Computed values

[PET-MAD-S 1.6 (machine-learned potential)] hexagonal Pt3Ag [No. 187], N(i) (q = 0) defect, 36-atom cell, Pt-rich: energy of formation = 2.6 eV
[r²SCAN] tetragonal Sr2PtNSb [No. 123]: unit cell dimension a = 5.725 Å, c-axis length = 3.765 Å
[PET-MAD-S 1.6 (machine-learned potential)] tetragonal SrMg2SnSi [No. 107]: elastic tensor component C44 = 33.15 GPa, Poisson's ratio (Voigt–Reuss–Hill average) = 0.203, longitudinal sound speed in the polycrystalline material = 4.940 km/s, aggregate shear-wave velocity VS = 3.015 km/s, elastic Debye temperature θD = 338.7 K
[HSE06] CdHgO2 [R-3m], (11-20) surface, 7.0 Å film: computed energy band gap = 2.4 eV
[LDA] hexagonal Ni3GeSi(11-20) slab [No. 187], 11.4 Å film: computed energy band gap = 0.0 eV
[SG4] Sr2NF, (001) film, about 13 Å thick, with H for the outermost F: VBM depth below vacuum = 2.4 eV
[PET-OMat-S (machine-learned potential)] orthorhombic CsCuSe4 [No. 19], Va(Se) (q = 0) defect (next to 2 Cu and 1 Se), 48-atom cell, from the pure elements: energy of formation = 0.6 eV
[HSE06] MgCd6ZnS8 [P-42m], neutral S vacancy (next to 3 Cd and 1 Mg), 32-atom cell, from the pure elements (remark: doubtful: it includes the strain energy of another functional's geometry): energy of formation = 3.0 eV
[HSE06] Sn2PO4Cl [Ama2], S substituting for O (site 3 of 3), 1 in 24: unit cell dimension a = 14.69 Å, lattice constant b = 8.975 Å, c-axis length = 4.880 Å, mean nearest-neighbor distance dNN of the dopant site = 2.037 Å, relative change in volume per atom = 9.659 %
[rev-vdW-DF2] rhombohedral TaNiSi [No. 166], Zn(Si) defect, 1 in 8: density of states within about 0.4 eV of the Fermi energy = 0.574 states/eV per atom
[r²SCAN+rVV10] rhombohedral Sc4Pd2NiZn [No. 166], Va(Ni) (q = 0) defect, 32-atom cell: density of states within about 0.4 eV of the Fermi energy = 0.681 states/eV per atom
[HSE06] orthorhombic VRh2Pt [No. 40]: computed energy band gap = 0.0 eV
[PET-OMat-S (machine-learned potential)] orthorhombic SrCu2O3 [No. 65], Au(Cu) defect, 1 in 12: substitution energy E_sub = 1.5 eV
[MS-PBEl] cubic YbGa(1 1 0) slab [No. 221], 5.0 Å film (remark: doubtful: it includes the strain energy of another functional's geometry): surface energy σ = 0.8 J m-2
[r²SCAN] trigonal Mg2In7(10-10) slab [No. 162], 10.3 Å film: density of states within about 0.2 eV of the Fermi energy = 0.438 states/eV per atom
[vdW-DF-C09] TaSe3 [P21/m]: density of states within about 0.4 eV of the Fermi energy = 0.198 states/eV per atom
[rev-vdW-DF2] monoclinic IrPt4Pd3 [No. 12], Pd(Ir) (q = 0) defect, 32-atom cell: density of states within about 0.4 eV of the Fermi energy = 1.520 states/eV per atom
[PBEsol] Fe12PdPt3 [Im-3m]: formation energy from the elements = 0.0 eV atom⁻¹
[r²SCAN] tetragonal YNiP2(1 0 0) slab [No. 119], 3.8 Å film: work function φ = 4.0 eV
[HISS] trigonal TiPtTe4 [No. 164]: density of states within about 0.4 eV of the Fermi energy = 0.238 states/eV per atom
[HSEsol] TaMoTe4, sheet: work function φ = 5.2 eV
[r²SCAN+rVV10+SOC] monoclinic BiAs3S6 [No. 11]: orientationally averaged effective hole mass (harmonic average) = 0.787 m_0
[PET-MAD-S 1.6 (machine-learned potential)] MgCd4Se2Te3 [R3m]: arithmetic mean of the Voigt and Reuss shear moduli = 13.88 GPa, Young's modulus (Voigt–Reuss–Hill average) = 37.34 GPa, elastic tensor component C11 = 63.16 GPa, elastic tensor component C12 = 30.18 GPa, elastic tensor component C13 = 27.02 GPa, elastic tensor component C33 = 67.41 GPa
[PBEsol] trigonal PtNi5 [No. 164]: cell volume per atom = 11 Å^3/atom